DFT results

HSE06 on r2SCAN geometries predicts that an O atom (bonded to 1 In and 2 Ga; 3.43 Å from the defect) at interstitial H (charge -1; as H on metal; nearest metals In at 1.7 Å, Ga at 2.7 Å, Zn at 3.0 Å, Zn at 3.3 Å and Ga at 3.5 Å) in InGaZnO<sub>4</sub> in a low-density amorphous state at 5.24 g/cm³ (remark: such values missed their lab check; a learned potential made the glass; usually not the lowest form at this charge) has a C_Q(¹⁷O) of 6.07 MHz.